## 4H-silicon carbide [P63mc, no. 186], Pb_{C} defect, 4H phase, 1×10²⁰ cm⁻³ neutral defects on C h sites
PBEsol (partly with r2SCAN force constants) + T-matrix and Boltzmann transport results
remark: the same calculation in r2SCAN missed its lab check; from a small supercell, whose images affect the defect strongly
mean phonon-defect scattering rate (2 THz): 17 ns⁻¹
mean phonon-defect scattering rate (3 THz): 1000 ns⁻¹
mean phonon-defect scattering rate (4 THz): 72 ns⁻¹
mean phonon-defect scattering rate (6 THz): 47 ns⁻¹
mean phonon-defect scattering rate (8 THz): 130 ns⁻¹
mean phonon-defect scattering rate (12 THz): 120 ns⁻¹